DFT results

Q: What does r²SCAN ΔSCF give for the Ge–S complex (Ge$_\text{Si}$–S$_\text{O}$) in α-quartz SiO$_{2}$ (charge 0, atom: S with 1 Si at 2.08 Å and 1 Ge at 2.14 Å, part of the defect) (remark: such values missed their lab check, which had only other elements)?
A: The core-level S 2p binding-energy shift (relative to S on O's site at charge 0) is 0.32 eV, the initial-state part of the S 2p shift (relative to S on O's site at charge 0) is 0.50 eV and the final-state (screening) part of the S 2p shift (relative to S on O's site at charge 0) is -0.18 eV.

Task: estimate the HSE06 ΔSCF result for the mean line of the regular Si atoms inside the amorphous SiO2 in a stack of amorphous SiO$_{2}$ on the (010) surface of β-Ga$_{2}$O$_{3}$ (remark: one small model of the interface).
Answer: core-level Si 2p binding energy (from the valence band maximum of β-Ga2O3, calibrated to one measured line) 99.70 eV

Q: What does HSE06-D3(BJ)//r²SCAN+rVV10 give for the reaction Sn (adatom) + Si (top layer) → Sn (top layer) + Si (adatom) (incorporation of an adatom) on biaxially strained (−1.5%) clean Si(001)-(2×1) (2.29 nm² cell) (remark: not checked against measurements)?
A: The incorporation energy (negative if favourable) is 0.25 eV.

Q: What does RPBE ΔSCF on r²SCAN+rVV10 geometries give for a C atom (in C2H6Si; bonded to 3 H and Si) of the adsorbed product of the step SiMe3* → SiMe2* + Me* (earlier: SiMe3(NMe2) dissociates at its bond to NMe2) on clean Ru(0001) (coverage 0.99 per nm²) (remark: its lab check passed, but had no case like this; the product may have lower forms)?
A: The core-level C 1s binding energy (from the Fermi level, calibrated to one measured line) is 283.95 eV.

Task: estimate the one-shot HSE06 on r²SCAN+rVV10 orbitals and geometries result for a free-standing HfO$_{2}$ slab (parent phase: monoclinic P21/c, orientation: ($\bar{1}$01), cation layers: 8) (1×2 cell, bare) (remark: not checked against measurements).
Answer: surface energy (mean of both faces) 1.5 J/m² and energy relative to the bulk monoclinic (P21/c) phase 398.7 meV per cation

Task: estimate the DFT-r2SCAN result for an O atom (bonded to 1 In, 1 Ga and 1 Zn; 3.58 Å from the defect) at an O vacancy (charge 0; the missing O was bonded to 1 Ga and 2 Zn; nearest metals Ga at 1.4 Å, Zn at 1.6 Å, Zn at 2.4 Å, Zn at 3.2 Å and In at 3.5 Å) in amorphous InGaZnO4 of low density (5.24 g/cm³) (remark: not checked against measurements; a learned potential made the glass; with the core hole its sign may differ).
Answer: initial-state O 1s binding-energy shift (relative to its element's mean in the defect-free film) 0.30 eV and initial-state O 1s binding-energy shift (relative to the same atom without the defect) -0.07 eV

Task: estimate the DFT-r2SCAN result for a N interstitial defect (N$_\text{i}$) in Ir (space group Fm$\bar{3}$m, no. 225) (under 1 bar each of NH3 and H2, if no compound forms) (remark: this method missed its lab check on heats of solution).
Answer: log10 of the solubility in N atoms per host atom (100 °C) -47.9, log10 of the solubility in N atoms per host atom (400 °C) -26.0 and log10 of the solubility in N atoms per host atom (800 °C) -15.7

Task: estimate the RPBE ΔSCF on r²SCAN+rVV10 geometries result for a C atom (bonded to 3 H and N; one of 2 alike) of intact adsorbed SiMe3(NMe2) on clean Mo(110) (coverage 0.89 per nm²) (remark: not checked against measurements; at best metastable, as a reacted form is lower).
Answer: core-level C 1s binding-energy shift (relative to C bonded to 3 H and N in gaseous SiMe3(NMe2), after adding the adsorbate-free surface's work function) -0.83 eV

Task: estimate the r²SCAN+rVV10 result for a C atom (bonded to 2 O and C) of intact adsorbed acetic acid on clean (100)-oriented TiN surface (coverage 0.86 per nm²).
Answer: shortest bond length C-O 1.24 Å, longest bond length C-O 1.31 Å, bond length C-C 1.49 Å and height above the adsorbate-free surface's top heavy atom 3.0 Å

Q: What does RPBE//rev-vdW-DF2 give for Hf(N(CH3)2)2Cp adsorbed on Si-terminated HfSi(210) (axes b < c < a) (remark: the same calculation in rev-vdW-DF2 missed its lab check)?
A: The formation energy (against Hf(s), CH4(g), NH3(g) and H2(g)) is 8.86 eV.

Q: What does B2GP-PLYP-D3(BJ)//ωB97X-D3(BJ) give for the gas-phase dissociative ionization e⁻ + Zn(SiMe3) → Zn + SiMe3⁺ + 2 e⁻ (remark: not checked against measurements)?
A: The thermochemical threshold energy at 0 K is 6.75 eV.

Task: estimate the r²SCAN-D4/SMD//B3LYP-D4 with no outer waters result for the aqueous conversion of [SnF3(OH)(H2O)2] (octahedral, singlet) to [SnF3(OH)(H2O)3] (pentagonal bipyramidal, singlet) (balanced by liquid water) (remark: not checked against measurements).
Answer: standard Gibbs energy change at 25 °C 24.1 kJ/mol

Task: estimate the DD-r²SCAN result for Li on the Ga site (Li$_\text{Ga}$) in β-Ga$_{2}$O$_{3}$ (space group C2/m, no. 12) (on the Ga site with 4 O neighbours at a mean 1.84 Å, net spin 1 μB at charge -1 and 0 μB at charge -2, in a metastable form at charge -2) (remark: the host also self-traps holes; such values missed their lab check).
Answer: emission width at 0 K (hole capture at charge -2) 0.53 eV

Q: What does HSE06 (partly with r²SCAN force constants) + T-matrix and Boltzmann transport give for N on the C site (N$_\text{C}$) in 4H-SiC (4H polytype, hexagonal (h) C site, charge +1, no free-carrier scattering, averaged over directions) (remark: the same calculation in r2SCAN missed its lab check on dopants that give free carriers; the defect's scattering is probably a little low)?
A: The threshold defect concentration (lowering the lattice thermal conductivity at 300 K by 10%) is 3.5e+20 cm⁻³.

Q: What does RPBE//rev-vdW-DF2 give for the (001) facet of nickel silicide Ni$_{2}$Si (space group Pnma, no. 62) (outer planes as cut: Si/Ni/Ni/Si at depths of 0.0/0.4/1.2/1.6 Å, axes: 5.0 × 3.7 × 7.0 Å) (remark: not checked against measurements)?
A: The work function is 4.8 eV.
When Ni2Si (Pnma) is measured, the work function is 4.94 eV.

Task: estimate the r²SCAN + Boltzmann transport with a constant relaxation time result for Lu3Ni7B2 (space group P63/mmc) (r2SCAN structure) (remark: this method missed its lab check on Hall coefficients for a constant mean free path).
Answer: ordinary weak-field Hall coefficient at 295 K (negative if electron-like) (field along a) -3.07 ×10⁻¹⁰ m³/C, ordinary weak-field Hall coefficient at 295 K (negative if electron-like) (field along c) -1.15 ×10⁻¹⁰ m³/C and ordinary weak-field Hall coefficient at 295 K (negative if electron-like) (averaged over directions) -2.43 ×10⁻¹⁰ m³/C

Task: estimate the PBE0-D3(BJ)//ωB97X-D3(BJ) result for the gas-phase dissociative electron attachment e⁻ + Rh(cod) → Rh⁻ + cod (cod: 1,5-cyclooctadiene) (remark: not checked against measurements; an atom's spin-orbit lowering may be too small).
Answer: thermochemical threshold energy at 0 K 1.91 eV

Q: What does harmonic transition-state theory on rev-vdW-DF2 give for the reaction Rh(C2H4)2(acac)* + O* → Rh(CH3C(O)CHC(CH2)O)(C2H4)2* + OH* on Rh(111) (acac: acetylacetonate) (remark: this method missed its lab check on barriers)?
A: The log10 of the forward rate constant in s⁻¹ (200 °C, per site at unit coverages) is 2.9, the log10 of the forward rate constant in s⁻¹ (300 °C, per site at unit coverages) is 4.7, the log10 of the forward rate constant in s⁻¹ (400 °C, per site at unit coverages) is 5.9 and the log10 of the backward rate constant in s⁻¹ (300 °C, per site at unit coverages) is 2.7.

Q: What does DFT-PBEsol give for the nickel silicide NiSi (space group Pnma, no. 62) (MnP-type structure, axes b < a < c, in compression along [001], other stresses relaxed) (remark: not well converged with the k-mesh, so an early peak may not be real)?
A: The true compressive stress (at 0.8% compressive strain) is 1.11 GPa, the true compressive stress (at 2% compressive strain) is 2.63 GPa, the true compressive stress (at 4% compressive strain) is 5.06 GPa, the true compressive stress (at 6% compressive strain) is 7.18 GPa, the true compressive stress (at 7.4% compressive strain) is 7.56 GPa and the true compressive stress (at 8% compressive strain) is 7.51 GPa.

Q: What does DFT-r2SCAN give for wurtzite-type AlN with indium substituted on 8.33% of the cation sites ((0001) film at +1% biaxial strain, one quasi-random Al44In4N48 cell) (remark: the same calculation in r2SCAN+rVV10 missed its lab check)?
A: The optical permittivity perpendicular to c is 4.40 and the optical permittivity along c is 4.57.

Q: What does DFT-HSE06 give for interstitial H atom in the vicinity of the a-ZrO$_{2}$/a-Al$_{2}$O$_{3}$ interface (2.7 Å into the amorphous Al2O3 from interface 1, bonded to 1 O at charge +1, bonded to 1 Al at charge -1) (remark: one site in one model; this method missed its lab check)?
A: The effective correlation energy U (charge 0) is -3.51 eV.

Q: What does r²SCAN-D4//ωB97X-D3(BJ) give for the gas-phase dissociative ionization e⁻ + IrCp(NMe3) → Ir(NMe3) + Cp⁺ + 2 e⁻ (remark: not checked against measurements)?
A: The thermochemical threshold energy at 0 K is 11.68 eV.

Q: What does r²SCAN+rVV10//rev-vdW-DF2 give for the reaction acac* → CH3CCHC(CH3)O* + O* on Al/Ni-terminated NiAl(110) (acac: acetylacetonate) (remark: not checked against measurements)?
A: The reaction energy (each species adsorbed separately) is -0.24 eV.

Task: estimate the optB88-vdW//rev-vdW-DF2 result for CH$_{3}$C(CH$_{2}$)(CH$_{3}$)N(a) → CH$_{3}$C(CH$_{2}$)CH$_{3}$(a) + N(a) on the Al-terminated (110) face of Al$_{3}$Ta (remark: the same calculation in rev-vdW-DF2 missed its lab check).
Answer: activation barrier from the adsorbed reactant 0.69 eV

Task: estimate the RPBE result for an As dangling bond (backed by one Al, one Ga and one In) near the interface of Al$_{2}$O$_{3}$ on As-terminated In$_{0.5}$Ga$_{0.5}$As(001) (1.0 Å into the In0.5Ga0.5As from interface 2, the lower As-terminated (001) face of In0.5Ga0.5As against Al2O3, total charge 0, reaction: As-H + H′2 → As-H′ + HH′) (remark: one path at one site in one model; an end point may not be fully relaxed; not checked against measurements).
Answer: energy of the initial state relative to the neutral passivated site alone and H2 in the gas 0.63 eV and energy of the final state relative to the neutral passivated site alone and H2 in the gas 0.63 eV

Q: What does CCSD(T)//ωB97X-D3(BJ) give for the gas-phase ion-pair formation e⁻ + Te(SiMe3)F → TeF⁻ + SiMe3⁺ + e⁻ (remark: not checked against measurements)?
A: The thermochemical threshold energy at 0 K is 6.94 eV.

Task: estimate the ωB97M-V without VV10//ωB97X-D3(BJ) result for gaseous MoS (name: molybdenum monosulfide) (remark: not checked against measurements).
Answer: mean static electronic polarizability 12.5 Å³

Task: estimate the r²SCAN+rVV10//rev-vdW-DF2 result for the niobium boride Nb$_{2}$B$_{3}$ (space group Cmcm, no. 63) (remark: not checked against measurements).
Answer: energy of formation -0.8 eV per atom

Q: What does ωB97X-D3(BJ) give for gaseous SbHF⁺ (singlet, cation of: fluorohydridoantimony)?
A: The Sb-H distance is 1.707 Å, the Sb-F distance is 1.850 Å and the F-Sb-H angle is 93 degrees.

Task: estimate the CCSD(T)//ωB97X-D3(BJ) result for the process TeCl(SH)(g) + e⁻ → Te(SH)(g) + Cl⁺(g) + 2e⁻ (remark: not checked against measurements).
Answer: thermochemical threshold energy at 0 K 15.46 eV

Q: What does DFT-r2SCAN give for an O interstitial (O$_\text{i}$) in wurtzite ZnO (space group P6$_{3}$mc, no. 186) (charge 0, C1 but nearly Cs symmetry, local vibrational mode: the 2nd highest of 4, mostly of atoms other than the defect's O) (remark: its lab check passed, but had no case like this; may lie within the host's longitudinal optical band)?
A: The harmonic wavenumber is 610 cm-1.

Q: What does r²SCAN+rVV10 give for ferroelectric t-PbTiO$_{3}$(001) (P4mm) between (001)-oriented platinum plates with no voltage across them (21 cation planes thick, ending in PbO, fcc Pt strained to fit the film, abrupt single-domain model, planes counted from the interface that the polarization points away from) (remark: not checked against measurements)?
A: The density of states at the Fermi level in cation plane 1 is 0.13 per eV per cation, the density of states at the Fermi level in cation plane 2 is 0.033 per eV per cation, the density of states at the Fermi level in cation plane 3 is 0.0047 per eV per cation, the density of states at the Fermi level in cation plane 4 is 0.0012 per eV per cation, the density of states at the Fermi level in cation plane 5 is 0.00014 per eV per cation and the density of states at the Fermi level in cation plane 6 is 4.3e-05 per eV per cation.